Calculated properties

the study of adsorption in HSE06+D4 (starting from r2SCAN's structures) predicts that a (111)-oriented Cu3Au-type Pt3Sc surface has an E_ads of CO (HSE06+D4) of -2.26 eV.
the study of adsorption in HSE06+D4 (starting from r2SCAN's structures) gives a (110)-oriented ZnAg2GeTe4 surface (space group I-4, No. 82) an E_ads of CO (HSE06+D4) of -0.48 eV.
the study of adsorption in HSE06+D4 (starting from r2SCAN's structures) predicts that a (101)-oriented Ir3Y2Si5 surface (space group Ibam, No. 72) has an E_ads of CO (HSE06+D4) of -1.951 eV.
the study of adsorption in HSE06+D4 (starting from r2SCAN's structures) gives a (111)-oriented WV surface (space group Cmmm, No. 65) an E_ads of CO (HSE06+D4) of -2.90 eV.